Relaxed structures from a DFT study of Zn substituting for Al at the Σ5 (310)[001] symmetric tilt grain boundary in L12 Al3Sc

They can include metastable forms and reference structures, such as a clean host or a free molecule. Learned potentials proposed many of the starting structures, and made any amorphous part.

A periodic cell (Al131Sc44Zn), relaxed in r2SCAN with the first 24 atoms held:
176
Lattice="8.1732 0 0 4.0866 12.923 0 0 0 29.1493" pbc="T T T"
Al 3.065 8.679 0.652
Al 7.152 8.679 0.652
Al 3.065 2.18 0.864
Al 7.152 2.18 0.864
Al 1.022 0.281 1.239
Al 5.108 0.281 1.239
Al 5.108 6.674 1.205
Al 9.195 6.674 1.205
Al 3.065 4.714 1.862
Al 7.152 4.714 1.862
Sc 7.152 11.267 1.947
Sc 11.238 11.267 1.947
Al 3.065 8.885 27.265
Al 7.152 8.885 27.265
Al 3.065 2.257 27.366
Al 7.152 2.257 27.366
Sc 5.108 10.694 28.375
Sc 9.195 10.694 28.375
Al 7.152 12.734 28.604
Al 11.238 12.734 28.604
Sc 5.108 3.984 28.725
Sc 9.195 3.984 28.725
Al 3.065 6.12 28.768
Al 7.152 6.12 28.768
Al 5.108 9.312 2.433
Al 9.195 9.312 2.433
Al 1.022 2.919 2.505
Al 5.109 2.919 2.505
Sc 3.065 7.358 3.218
Sc 7.152 7.357 3.218
Al 3.065 0.921 3.258
Al 7.152 0.921 3.258
Al 5.108 5.429 3.852
Al 9.195 5.429 3.853
Al 5.107 11.908 3.853
Al 9.194 11.908 3.853
Sc 3.065 3.518 4.54
Sc 7.152 3.518 4.54
Al 7.15 9.949 4.49
Al 11.238 9.949 4.49
Al 5.108 8.015 5.149
Al 9.195 8.015 5.149
Al 1.021 1.564 5.158
Al 5.108 1.564 5.158
Al 3.064 6.081 5.817
Al 7.151 6.081 5.817
Sc 7.151 12.542 5.793
Sc 11.236 12.542 5.793
Al 5.107 10.597 6.439
Al 9.194 10.597 6.439
Al 5.107 4.15 6.473
Al 9.194 4.149 6.474
Al 3.063 2.201 7.115
Al 7.151 2.201 7.115
Sc 3.063 8.656 7.111
Sc 7.15 8.656 7.111
Al 1.02 0.266 7.738
Al 5.106 0.263 7.742
Al 5.107 6.721 7.747
Al 9.193 6.722 7.746
Sc 3.062 4.784 8.424
Sc 7.15 4.784 8.424
Al 7.152 11.241 8.376
Al 11.233 11.241 8.376
Al 5.106 9.287 9.046
Al 9.193 9.291 9.049
Al 1.019 2.842 9.071
Al 5.105 2.842 9.07
Sc 3.062 0.885 9.682
Sc 7.149 0.885 9.682
Al 3.059 7.357 9.746
Al 7.153 7.357 9.746
Al 5.106 11.891 10.307
Al 9.192 11.889 10.337
Al 5.105 5.464 10.365
Al 9.192 5.464 10.368
Sc 7.149 9.948 10.914
Sc 11.236 9.948 10.914
Al 3.062 3.434 11.015
Al 7.15 3.433 11.015
Al 1.02 1.505 11.655
Al 5.107 1.511 11.652
Al 5.106 8.057 11.758
Al 9.192 8.074 11.778
Al 7.163 12.446 12.337
Al 11.221 12.447 12.337
Sc 3.065 6.02 12.37
Sc 7.148 6.02 12.37
Al 5.106 4.029 12.685
Al 9.192 4.031 12.687
Al 5.106 10.659 12.787
Zn 9.193 10.679 12.792
Sc 3.064 2.218 13.794
Sc 7.147 2.218 13.795
Al 1.019 0.181 14.031
Al 5.106 0.173 14.03
Sc 3.052 8.944 14.136
Sc 7.161 8.944 14.136
Al 5.108 6.812 14.189
Al 9.194 6.794 14.191
Al 9.196 4.248 15.222
Al 5.11 4.254 15.219
Al 5.106 10.736 15.436
Al 9.192 10.741 15.398
Al 3.068 6.257 15.777
Al 7.15 6.257 15.777
Al 7.152 12.651 15.819
Al 11.238 12.651 15.819
Al 5.109 8.213 16.432
Al 9.196 8.22 16.423
Sc 1.022 1.67 16.518
Sc 5.108 1.67 16.516
Al 3.066 3.619 17.002
Al 7.151 3.619 17.002
Al 7.154 10.011 17.066
Al 11.233 10.011 17.066
Sc 5.109 5.572 17.788
Sc 9.195 5.572 17.786
Al 5.108 12.013 17.822
Al 9.194 12.008 17.813
Al 3.066 1.023 18.42
Al 7.152 1.023 18.42
Al 3.066 7.5 18.42
Al 7.152 7.5 18.42
Al 1.023 2.98 19.061
Al 5.109 2.98 19.061
Sc 5.107 9.413 19.103
Sc 9.194 9.412 19.103
Al 3.064 4.915 19.719
Al 7.151 4.915 19.719
Al 7.151 11.363 19.72
Al 11.237 11.363 19.721
Sc 1.023 0.384 20.359
Sc 5.109 0.382 20.357
Al 5.109 6.847 20.385
Al 9.195 6.846 20.384
Al 3.065 2.329 21.007
Al 7.151 2.329 21.008
Al 3.065 8.778 21.039
Al 7.151 8.778 21.039
Sc 5.109 4.271 21.68
Sc 9.195 4.271 21.679
Al 5.108 10.722 21.679
Al 9.195 10.722 21.678
Al 3.065 6.206 22.314
Al 7.152 6.206 22.314
Al 7.152 12.657 22.304
Al 11.239 12.657 22.304
Al 1.022 1.681 22.941
Al 5.108 1.681 22.941
Sc 5.109 8.141 22.993
Sc 9.196 8.141 22.993
Al 3.065 3.631 23.616
Al 7.152 3.631 23.616
Al 7.152 10.08 23.638
Al 11.239 10.079 23.638
Sc 5.109 12.032 24.247
Sc 9.195 12.032 24.247
Al 5.108 5.566 24.315
Al 9.195 5.566 24.315
Al 3.066 1.026 24.875
Al 7.153 1.026 24.875
Al 3.067 7.46 24.936
Al 7.153 7.46 24.937
Sc 1.022 2.967 25.484
Sc 5.109 2.966 25.484
Al 5.108 9.486 25.588
Al 9.195 9.486 25.588
Al 7.151 11.402 26.225
Al 11.238 11.402 26.225
Al 3.065 4.861 26.339
Al 7.152 4.861 26.339
Al 1.021 0.446 26.895
Al 5.108 0.446 26.895
Sc 5.108 6.899 26.941
Sc 9.195 6.899 26.94

A periodic cell (Al131Sc44Zn), relaxed in r2SCAN with the first 24 atoms held:
176
Lattice="8.1732 0 0 4.0866 12.923 0 0 0 29.1493" pbc="T T T"
Al 3.065 8.679 0.652
Al 7.152 8.679 0.652
Al 3.065 2.18 0.864
Al 7.152 2.18 0.864
Al 1.022 0.281 1.239
Al 5.108 0.281 1.239
Al 5.108 6.674 1.205
Al 9.195 6.674 1.205
Al 3.065 4.714 1.862
Al 7.152 4.714 1.862
Sc 7.152 11.267 1.947
Sc 11.238 11.267 1.947
Al 3.065 8.885 27.265
Al 7.152 8.885 27.265
Al 3.065 2.257 27.366
Al 7.152 2.257 27.366
Sc 5.108 10.694 28.375
Sc 9.195 10.694 28.375
Al 7.152 12.734 28.604
Al 11.238 12.734 28.604
Sc 5.108 3.984 28.725
Sc 9.195 3.984 28.725
Al 3.065 6.12 28.768
Al 7.152 6.12 28.768
Al 5.108 9.313 2.432
Al 9.195 9.312 2.433
Al 1.022 2.92 2.504
Al 5.109 2.92 2.504
Sc 3.065 7.359 3.217
Sc 7.152 7.359 3.217
Al 3.065 0.922 3.256
Al 7.152 0.922 3.256
Al 5.108 5.431 3.852
Al 9.195 5.431 3.852
Al 5.108 11.91 3.851
Al 9.194 11.91 3.851
Sc 3.066 3.52 4.538
Sc 7.152 3.52 4.538
Al 7.151 9.951 4.489
Al 11.237 9.951 4.489
Al 5.108 8.017 5.148
Al 9.195 8.017 5.148
Al 1.022 1.567 5.153
Al 5.108 1.567 5.153
Al 3.064 6.084 5.815
Al 7.151 6.084 5.815
Sc 7.151 12.546 5.789
Sc 11.237 12.546 5.789
Al 5.108 10.6 6.436
Al 9.194 10.6 6.436
Al 5.108 4.154 6.471
Al 9.194 4.154 6.471
Al 3.064 2.205 7.111
Al 7.151 2.206 7.109
Sc 3.064 8.658 7.109
Sc 7.15 8.659 7.109
Al 1.021 0.271 7.734
Al 5.106 0.271 7.734
Al 5.107 6.724 7.745
Al 9.193 6.724 7.745
Sc 3.063 4.788 8.421
Sc 7.15 4.787 8.423
Al 7.15 11.247 8.37
Al 11.236 11.247 8.368
Al 5.107 9.294 9.045
Al 9.192 9.294 9.045
Al 1.021 2.848 9.068
Al 5.105 2.848 9.068
Sc 3.063 0.892 9.678
Sc 7.15 0.896 9.67
Al 3.063 7.359 9.745
Al 7.15 7.362 9.745
Al 5.106 11.9 10.303
Al 9.192 11.9 10.303
Al 5.105 5.467 10.365
Al 9.192 5.467 10.364
Sc 7.15 9.96 10.915
Sc 11.236 9.957 10.908
Al 3.063 3.438 11.017
Al 7.15 3.441 11.014
Al 1.02 1.518 11.654
Al 5.108 1.519 11.654
Al 5.106 8.066 11.767
Al 9.194 8.066 11.768
Al 7.149 12.476 12.342
Al 11.236 12.483 12.3
Sc 3.064 6.024 12.368
Sc 7.151 6.025 12.367
Al 5.106 4.04 12.689
Al 9.194 4.04 12.689
Al 5.099 10.67 12.793
Al 9.2 10.671 12.793
Sc 3.062 2.22 13.806
Sc 7.15 2.249 13.787
Al 0.985 0.189 14.039
Al 5.14 0.189 14.039
Al 5.109 6.803 14.195
Al 9.194 6.803 14.195
Sc 3.064 8.932 14.152
Sc 7.151 8.953 14.157
Al 5.11 4.241 15.226
Al 9.195 4.241 15.226
Al 5.078 10.764 15.446
Al 9.223 10.764 15.447
Al 7.152 6.249 15.78
Al 3.066 6.251 15.78
Al 7.152 12.643 15.799
Zn 11.238 12.653 15.851
Al 5.11 8.215 16.433
Al 9.196 8.215 16.434
Sc 1.017 1.653 16.518
Sc 5.113 1.653 16.519
Al 3.065 3.606 17.002
Al 7.152 3.607 17.006
Al 7.15 10.015 17.072
Al 11.237 10.003 17.085
Sc 5.109 5.567 17.79
Sc 9.195 5.567 17.789
Al 5.109 12.004 17.837
Al 9.194 12.005 17.837
Al 3.065 1.018 18.421
Al 7.152 1.014 18.429
Al 3.065 7.494 18.419
Al 7.152 7.498 18.416
Al 1.022 2.973 19.06
Al 5.11 2.973 19.061
Sc 5.105 9.407 19.112
Sc 9.196 9.407 19.113
Al 3.065 4.908 19.72
Al 7.151 4.909 19.72
Al 7.151 11.357 19.728
Al 11.237 11.358 19.736
Sc 1.024 0.379 20.364
Sc 5.107 0.38 20.364
Al 5.108 6.841 20.387
Al 9.195 6.841 20.387
Al 3.065 2.325 21.008
Al 7.151 2.325 21.008
Al 3.065 8.773 21.046
Al 7.152 8.774 21.043
Sc 5.109 4.266 21.681
Sc 9.195 4.266 21.681
Al 5.108 10.718 21.685
Al 9.196 10.718 21.685
Al 3.065 6.202 22.316
Al 7.152 6.201 22.316
Al 7.152 12.653 22.308
Al 11.239 12.654 22.308
Al 1.022 1.679 22.944
Al 5.108 1.679 22.944
Sc 5.109 8.137 22.996
Sc 9.195 8.137 22.996
Al 3.065 3.629 23.617
Al 7.152 3.628 23.617
Al 7.153 10.077 23.642
Al 11.239 10.076 23.642
Sc 5.109 12.03 24.25
Sc 9.195 12.03 24.25
Al 5.108 5.563 24.317
Al 9.195 5.563 24.317
Al 3.066 1.024 24.878
Al 7.152 1.024 24.878
Al 3.067 7.457 24.938
Al 7.153 7.458 24.938
Sc 1.022 2.965 25.485
Sc 5.108 2.965 25.485
Al 5.108 9.484 25.59
Al 9.195 9.484 25.59
Al 7.151 11.402 26.227
Al 11.237 11.401 26.226
Al 3.065 4.86 26.339
Al 7.152 4.86 26.339
Al 1.022 0.445 26.896
Al 5.108 0.445 26.896
Sc 5.108 6.899 26.942
Sc 9.195 6.898 26.941

A periodic cell (Al131Sc44Zn), relaxed in r2SCAN with the first 24 atoms held:
176
Lattice="8.1732 0 0 4.0866 12.923 0 0 0 29.1493" pbc="T T T"
Al 3.065 8.679 0.652
Al 7.152 8.679 0.652
Al 3.065 2.18 0.864
Al 7.152 2.18 0.864
Al 1.022 0.281 1.239
Al 5.108 0.281 1.239
Al 5.108 6.674 1.205
Al 9.195 6.674 1.205
Al 3.065 4.714 1.862
Al 7.152 4.714 1.862
Sc 7.152 11.267 1.947
Sc 11.238 11.267 1.947
Al 3.065 8.885 27.265
Al 7.152 8.885 27.265
Al 3.065 2.257 27.366
Al 7.152 2.257 27.366
Sc 5.108 10.694 28.375
Sc 9.195 10.694 28.375
Al 7.152 12.734 28.604
Al 11.238 12.734 28.604
Sc 5.108 3.984 28.725
Sc 9.195 3.984 28.725
Al 3.065 6.12 28.768
Al 7.152 6.12 28.768
Al 5.108 9.313 2.433
Al 9.195 9.313 2.433
Al 1.022 2.92 2.505
Al 5.109 2.92 2.505
Sc 3.065 7.359 3.218
Sc 7.152 7.359 3.218
Al 3.065 0.922 3.257
Al 7.152 0.922 3.257
Al 5.108 5.431 3.853
Al 9.195 5.431 3.853
Al 5.108 11.91 3.852
Al 9.194 11.91 3.852
Sc 3.066 3.521 4.539
Sc 7.152 3.521 4.539
Al 7.151 9.951 4.491
Al 11.237 9.951 4.491
Al 5.108 8.018 5.15
Al 9.195 8.018 5.15
Al 1.022 1.567 5.155
Al 5.108 1.567 5.155
Al 3.064 6.085 5.816
Al 7.151 6.085 5.816
Sc 7.15 12.547 5.791
Sc 11.237 12.547 5.791
Al 5.108 10.6 6.439
Al 9.194 10.6 6.439
Al 5.108 4.155 6.472
Al 9.194 4.154 6.472
Al 3.064 2.206 7.112
Al 7.151 2.206 7.112
Sc 3.063 8.659 7.112
Sc 7.15 8.659 7.112
Al 1.02 0.271 7.737
Al 5.107 0.27 7.737
Al 5.107 6.725 7.748
Al 9.194 6.725 7.747
Sc 3.063 4.789 8.424
Sc 7.15 4.789 8.424
Al 7.15 11.247 8.373
Al 11.236 11.247 8.374
Al 5.106 9.295 9.049
Al 9.193 9.295 9.05
Al 1.019 2.848 9.069
Al 5.106 2.849 9.069
Sc 3.063 0.894 9.678
Sc 7.15 0.894 9.678
Al 3.063 7.362 9.748
Al 7.15 7.362 9.748
Al 5.106 11.899 10.308
Al 9.193 11.899 10.309
Al 5.105 5.469 10.366
Al 9.192 5.468 10.367
Sc 7.151 9.96 10.919
Sc 11.234 9.96 10.919
Al 3.062 3.442 11.016
Al 7.15 3.442 11.016
Al 1.02 1.522 11.653
Al 5.107 1.523 11.652
Al 5.106 8.064 11.768
Al 9.193 8.067 11.774
Al 7.151 12.479 12.326
Al 11.235 12.479 12.326
Sc 3.064 6.025 12.371
Sc 7.15 6.025 12.372
Al 5.107 4.04 12.689
Al 9.193 4.04 12.69
Al 5.106 10.665 12.795
Al 9.193 10.672 12.814
Sc 3.063 2.233 13.8
Sc 7.149 2.233 13.8
Al 1.019 0.19 14.033
Al 5.106 0.196 14.034
Al 5.109 6.809 14.196
Al 9.196 6.808 14.198
Sc 3.061 8.947 14.16
Sc 7.154 8.947 14.16
Al 5.109 4.25 15.225
Al 9.196 4.246 15.226
Al 5.107 10.744 15.442
Al 9.194 10.779 15.499
Al 3.066 6.248 15.78
Al 7.152 6.248 15.78
Al 7.148 12.65 15.821
Al 11.241 12.65 15.821
Al 5.109 8.212 16.439
Al 9.198 8.214 16.437
Sc 1.021 1.657 16.522
Sc 5.108 1.661 16.512
Al 3.066 3.608 17.004
Al 7.151 3.609 17.004
Al 7.143 10.004 17.086
Al 11.245 10.005 17.086
Sc 5.108 5.564 17.791
Sc 9.196 5.564 17.791
Al 5.108 12.007 17.834
Zn 9.194 12.011 17.851
Al 3.075 1.004 18.421
Al 7.143 1.005 18.421
Al 3.066 7.492 18.426
Al 7.151 7.492 18.426
Al 1.023 2.969 19.061
Al 5.109 2.97 19.059
Sc 5.107 9.409 19.112
Sc 9.194 9.398 19.106
Al 3.065 4.907 19.721
Al 7.151 4.907 19.721
Al 7.163 11.362 19.71
Al 11.226 11.361 19.71
Sc 1.022 0.378 20.362
Sc 5.109 0.382 20.363
Al 5.109 6.84 20.388
Al 9.195 6.841 20.387
Al 3.066 2.322 21.006
Al 7.149 2.322 21.007
Al 3.063 8.775 21.042
Al 7.153 8.775 21.041
Sc 5.108 4.265 21.681
Sc 9.195 4.265 21.679
Al 5.108 10.719 21.677
Al 9.195 10.719 21.674
Al 3.066 6.201 22.316
Al 7.151 6.202 22.316
Al 7.154 12.653 22.301
Al 11.237 12.653 22.302
Al 1.022 1.678 22.941
Al 5.109 1.678 22.941
Sc 5.109 8.138 22.994
Sc 9.196 8.137 22.995
Al 3.065 3.628 23.616
Al 7.152 3.628 23.616
Al 7.153 10.077 23.639
Al 11.239 10.077 23.639
Sc 5.109 12.03 24.244
Sc 9.195 12.029 24.246
Al 5.108 5.564 24.316
Al 9.195 5.563 24.316
Al 3.066 1.023 24.876
Al 7.152 1.023 24.876
Al 3.067 7.458 24.938
Al 7.153 7.458 24.937
Sc 1.022 2.964 25.485
Sc 5.109 2.964 25.484
Al 5.108 9.484 25.588
Al 9.195 9.484 25.588
Al 7.151 11.401 26.224
Al 11.238 11.401 26.225
Al 3.065 4.86 26.339
Al 7.152 4.86 26.339
Al 1.022 0.444 26.894
Al 5.108 0.445 26.895
Sc 5.108 6.899 26.941
Sc 9.195 6.898 26.941

A periodic cell (Al131Sc44Zn), relaxed in r2SCAN with the first 24 atoms held:
176
Lattice="8.1732 0 0 4.0866 12.923 0 0 0 29.1493" pbc="T T T"
Al 3.065 8.679 0.652
Al 7.152 8.679 0.652
Al 3.065 2.18 0.864
Al 7.152 2.18 0.864
Al 1.022 0.281 1.239
Al 5.108 0.281 1.239
Al 5.108 6.674 1.205
Al 9.195 6.674 1.205
Al 3.065 4.714 1.862
Al 7.152 4.714 1.862
Sc 7.152 11.267 1.947
Sc 11.238 11.267 1.947
Al 3.065 8.885 27.265
Al 7.152 8.885 27.265
Al 3.065 2.257 27.366
Al 7.152 2.257 27.366
Sc 5.108 10.694 28.375
Sc 9.195 10.694 28.375
Al 7.152 12.734 28.604
Al 11.238 12.734 28.604
Sc 5.108 3.984 28.725
Sc 9.195 3.984 28.725
Al 3.065 6.12 28.768
Al 7.152 6.12 28.768
Al 5.108 9.311 2.433
Al 9.195 9.311 2.433
Al 1.022 2.918 2.505
Al 5.109 2.918 2.505
Sc 3.065 7.356 3.219
Sc 7.152 7.356 3.218
Al 3.066 0.92 3.257
Al 7.152 0.92 3.257
Al 5.108 5.428 3.853
Al 9.195 5.428 3.854
Al 5.108 11.906 3.853
Al 9.194 11.906 3.853
Sc 3.066 3.516 4.54
Sc 7.152 3.516 4.54
Al 7.151 9.947 4.49
Al 11.237 9.947 4.49
Al 1.022 1.562 5.156
Al 5.108 1.562 5.157
Al 5.108 8.012 5.15
Al 9.195 8.012 5.15
Al 3.064 6.078 5.817
Al 7.151 6.078 5.817
Sc 7.15 12.54 5.792
Sc 11.237 12.541 5.792
Al 5.108 10.593 6.439
Al 9.194 10.593 6.439
Al 5.107 4.147 6.473
Al 9.194 4.147 6.473
Al 3.064 2.197 7.115
Al 7.151 2.198 7.114
Sc 3.064 8.652 7.112
Sc 7.15 8.652 7.111
Al 1.021 0.262 7.739
Al 5.106 0.262 7.739
Al 5.107 6.716 7.747
Al 9.193 6.716 7.747
Sc 3.063 4.778 8.425
Sc 7.15 4.778 8.424
Al 7.15 11.238 8.375
Al 11.236 11.238 8.374
Al 5.107 9.285 9.05
Al 9.192 9.284 9.05
Al 1.02 2.837 9.072
Al 5.106 2.837 9.071
Sc 3.063 0.881 9.685
Sc 7.149 0.883 9.68
Al 3.063 7.35 9.746
Al 7.15 7.351 9.748
Al 5.106 11.888 10.31
Al 9.193 11.888 10.31
Al 5.106 5.456 10.366
Al 9.191 5.456 10.366
Sc 7.149 9.948 10.921
Sc 11.236 9.947 10.917
Al 3.063 3.429 11.018
Al 7.149 3.429 11.017
Al 1.02 1.508 11.658
Al 5.108 1.508 11.658
Al 5.106 8.051 11.767
Al 9.193 8.051 11.767
Al 7.149 12.46 12.336
Al 11.236 12.468 12.326
Sc 3.063 6.01 12.369
Sc 7.15 6.012 12.37
Al 5.107 4.025 12.691
Al 9.193 4.025 12.691
Al 5.101 10.653 12.807
Al 9.197 10.653 12.807
Sc 3.063 2.213 13.803
Sc 7.15 2.221 13.802
Al 1.014 0.174 14.042
Al 5.112 0.174 14.042
Sc 3.064 8.908 14.129
Al 5.11 6.795 14.194
Al 9.193 6.795 14.195
Sc 7.15 8.937 14.157
Al 5.11 4.241 15.226
Al 9.196 4.241 15.226
Al 5.071 10.717 15.473
Al 9.229 10.717 15.473
Al 3.066 6.237 15.774
Al 7.152 6.252 15.783
Al 7.152 12.633 15.823
Al 11.238 12.652 15.834
Al 5.09 8.202 16.436
Al 9.216 8.202 16.437
Sc 1.022 1.662 16.523
Sc 5.107 1.663 16.523
Al 3.065 3.613 17.008
Al 7.152 3.615 17.006
Al 7.15 10.004 17.071
Zn 11.236 10.007 17.056
Sc 5.108 5.572 17.788
Sc 9.196 5.573 17.789
Al 5.11 12.018 17.835
Al 9.192 12.019 17.835
Al 3.066 1.025 18.428
Al 7.152 1.034 18.432
Al 3.065 7.519 18.391
Al 7.152 7.504 18.421
Al 1.022 2.983 19.064
Al 5.11 2.983 19.064
Sc 5.108 9.419 19.099
Sc 9.193 9.419 19.099
Al 3.064 4.92 19.718
Al 7.151 4.917 19.721
Al 7.151 11.363 19.729
Al 11.237 11.364 19.707
Sc 1.022 0.387 20.365
Sc 5.109 0.388 20.365
Al 5.108 6.854 20.382
Al 9.196 6.854 20.382
Al 3.064 2.334 21.009
Al 7.151 2.334 21.011
Al 3.065 8.783 21.031
Al 7.151 8.784 21.036
Sc 5.107 4.276 21.68
Sc 9.196 4.276 21.68
Al 5.107 10.722 21.677
Al 9.196 10.723 21.677
Al 3.065 6.211 22.314
Al 7.152 6.21 22.312
Al 7.152 12.658 22.305
Al 11.239 12.658 22.303
Al 1.022 1.685 22.943
Al 5.108 1.685 22.942
Sc 5.108 8.144 22.992
Sc 9.196 8.144 22.992
Al 3.066 3.635 23.617
Al 7.152 3.636 23.616
Al 7.152 10.082 23.637
Al 11.239 10.081 23.637
Sc 5.108 12.034 24.246
Sc 9.196 12.034 24.246
Al 5.108 5.569 24.315
Al 9.195 5.569 24.315
Al 3.066 1.027 24.876
Al 7.153 1.027 24.876
Al 3.067 7.462 24.936
Al 7.153 7.463 24.936
Sc 1.022 2.968 25.485
Sc 5.108 2.968 25.485
Al 5.108 9.487 25.588
Al 9.195 9.487 25.588
Al 7.151 11.403 26.224
Al 11.238 11.403 26.224
Al 3.065 4.863 26.338
Al 7.152 4.863 26.339
Al 1.021 0.446 26.895
Al 5.108 0.446 26.895
Sc 5.108 6.901 26.941
Sc 9.194 6.901 26.941

A slab (Al131Sc44Zn), relaxed in r2SCAN with the first 24 atoms held:
176
Lattice="8.1732 0 0 4.0866 12.923 0 0 0 42.1" pbc="T T F"
Al 3.065 2.261 19.645
Al 7.152 2.261 19.645
Al 3.065 8.894 19.55
Al 7.152 8.894 19.55
Sc 5.108 10.706 20.662
Sc 9.195 10.706 20.662
Al 7.152 12.741 20.888
Al 11.238 12.741 20.888
Sc 5.108 3.992 20.997
Sc 9.195 3.992 20.997
Al 3.065 6.126 21.046
Al 7.152 6.126 21.046
Al 3.065 8.679 22.084
Al 7.152 8.679 22.084
Al 3.065 2.187 22.296
Al 7.152 2.187 22.296
Al 5.108 6.667 22.637
Al 9.195 6.667 22.637
Al 1.022 0.276 22.675
Al 5.108 0.276 22.675
Al 3.065 4.716 23.289
Al 7.152 4.716 23.289
Sc 7.152 11.261 23.374
Sc 11.238 11.261 23.374
Al 5.11 6.771 6.508
Al 9.197 6.766 6.502
Sc 3.075 8.982 6.667
Sc 7.146 8.982 6.667
Al 5.107 4.312 7.48
Al 9.195 4.301 7.478
Al 5.112 10.865 7.541
Zn 9.199 10.712 7.665
Al 7.215 12.437 8.013
Al 11.18 12.436 8.012
Al 3.068 6.333 8.174
Al 7.155 6.334 8.174
Sc 1.026 1.605 8.576
Sc 5.112 1.655 8.612
Al 5.107 8.284 8.781
Al 9.193 8.251 8.791
Al 3.06 3.636 9.277
Al 7.157 3.636 9.276
Al 7.14 10.042 9.429
Al 11.256 10.042 9.429
Al 5.111 11.976 10.044
Al 9.197 11.987 10.042
Sc 5.111 5.615 10.135
Sc 9.197 5.611 10.135
Al 3.065 1.004 10.59
Al 7.155 1.004 10.59
Al 3.068 7.521 10.753
Al 7.153 7.521 10.754
Al 1.025 2.964 11.274
Al 5.113 2.971 11.284
Sc 5.111 9.418 11.482
Sc 9.197 9.421 11.467
Al 3.067 4.884 12.008
Al 7.154 4.884 12.007
Al 7.153 11.377 11.991
Al 11.241 11.377 11.991
Sc 1.024 0.386 12.6
Sc 5.11 0.384 12.595
Al 5.111 6.836 12.71
Al 9.198 6.837 12.708
Al 3.067 2.324 13.25
Al 7.154 2.324 13.25
Al 3.064 8.787 13.367
Al 7.154 8.787 13.367
Sc 5.111 4.252 13.964
Sc 9.197 4.25 13.964
Al 5.111 10.739 13.977
Al 9.198 10.739 13.975
Al 3.067 6.195 14.624
Al 7.154 6.195 14.623
Al 7.155 12.672 14.571
Al 11.239 12.672 14.571
Al 1.023 1.681 15.208
Al 5.11 1.68 15.207
Sc 5.11 8.145 15.293
Sc 9.197 8.144 15.293
Al 3.066 3.627 15.896
Al 7.154 3.627 15.896
Al 7.154 10.089 15.93
Al 11.24 10.089 15.93
Sc 5.11 12.041 16.529
Sc 9.196 12.042 16.531
Al 5.109 5.564 16.607
Al 9.196 5.564 16.608
Al 3.066 1.032 17.149
Al 7.152 1.032 17.149
Al 3.066 7.458 17.229
Al 7.153 7.458 17.229
Sc 1.022 2.965 17.764
Sc 5.109 2.965 17.764
Al 5.109 9.494 17.878
Al 9.196 9.494 17.878
Al 7.153 11.413 18.507
Al 11.24 11.413 18.507
Al 3.066 4.865 18.621
Al 7.153 4.864 18.621
Al 1.022 0.453 19.177
Al 5.109 0.453 19.177
Sc 5.109 6.909 19.226
Sc 9.195 6.909 19.227
Al 1.021 2.923 23.929
Al 5.107 2.923 23.93
Al 5.109 9.308 23.864
Al 9.196 9.308 23.864
Sc 3.065 7.354 24.644
Sc 7.152 7.354 24.644
Al 3.064 0.916 24.686
Al 7.151 0.916 24.686
Al 5.108 5.43 25.287
Al 9.194 5.43 25.287
Al 5.109 11.904 25.281
Al 9.196 11.904 25.281
Al 7.152 9.946 25.919
Al 11.239 9.946 25.919
Sc 3.063 3.516 25.958
Sc 7.15 3.516 25.958
Al 1.021 1.565 26.587
Al 5.107 1.565 26.587
Al 5.109 8.013 26.576
Al 9.195 8.013 26.576
Al 3.064 6.08 27.248
Al 7.15 6.08 27.248
Sc 7.152 12.542 27.222
Sc 11.239 12.542 27.222
Al 5.107 4.147 27.904
Al 9.194 4.147 27.904
Al 5.108 10.598 27.87
Al 9.195 10.598 27.869
Al 3.064 2.209 28.545
Al 7.151 2.209 28.545
Sc 3.065 8.655 28.533
Sc 7.152 8.656 28.533
Al 1.022 0.278 29.17
Al 5.109 0.278 29.17
Al 5.108 6.728 29.181
Al 9.195 6.728 29.181
Al 7.152 11.251 29.813
Al 11.239 11.251 29.813
Sc 3.065 4.792 29.867
Sc 7.151 4.792 29.867
Al 1.022 2.851 30.5
Al 5.109 2.851 30.5
Al 5.108 9.302 30.471
Al 9.195 9.302 30.471
Sc 3.065 0.909 31.115
Sc 7.152 0.909 31.115
Al 3.065 7.377 31.182
Al 7.152 7.377 31.182
Al 5.109 11.908 31.744
Al 9.196 11.908 31.744
Al 5.109 5.423 31.835
Al 9.195 5.423 31.835
Sc 7.153 9.975 32.37
Sc 11.239 9.975 32.37
Al 3.064 3.473 32.479
Al 7.151 3.473 32.479
Al 1.022 1.522 33.118
Al 5.109 1.522 33.118
Al 5.107 8.036 33.091
Al 9.194 8.036 33.091
Sc 3.065 6.077 33.781
Sc 7.151 6.077 33.781
Al 7.152 12.478 33.858
Al 11.239 12.478 33.858
Al 5.108 4.104 34.298
Al 9.195 4.104 34.298
Al 5.111 10.727 34.256
Al 9.197 10.727 34.256
Sc 3.065 2.19 35.087
Sc 7.151 2.19 35.087
Al 1.02 0.214 35.594
Al 5.107 0.214 35.594
